Computed values

compound	symmetry	system	method	remark	result
In8P5As2Sb	Amm2, no. 38	neutral P_In (site 4 of 4), 32-site supercell	HSE06	-	calculated gap between filled and empty levels 0.000 eV
MgAl2O4 (magnesium aluminate)	I41/amd, no. 141	Cr_Mg, 1-in-4 replacement	HSE06	-	calculated gap between filled and empty levels 2.978 eV; net spin moment of the cell 4 μB; largest spin moment on one atom 3.605 μB
Mn2CoAl	F-43m	-	vdW-DF-C09	doubtful: the moment doesn't fit the electron count, so bands are partly filled on this k-mesh	calculated gap between filled and empty levels 0.000 eV
InGa6As5Sb2	Imm2, no. 44	-	PBEsol	-	calculated gap between filled and empty levels 0.000 eV